Computed values

Formula  Symmetry  Case  Theory  Result
Sr incorporated in a 10-nanometer Ga20In16N36 film  -  -  VASP (HSE06 on PBE+U geometries)  energy of the defect level above the VB edge 0.7863 eV; classical barrier for electron capture 0.156 eV; log10 of the Shockley–Read–Hall lifetime -7.98 s; decimal logarithm of the internal quantum efficiency at 10 amperes per square centimetre -0.666 %
Lu2Co3Si5  P4/mnc, no. 128  -  DFT-PBEsol  formation enthalpy -0.81 eV atom⁻¹
Pt2NiGa  P4/mmm  (111) surface, no spin  DFT-r2SCAN  γ_surf 1.57 J/m^2
B20 FeGe  -  -  DFT-r2SCAN  formation enthalpy 0.11 eV atom⁻¹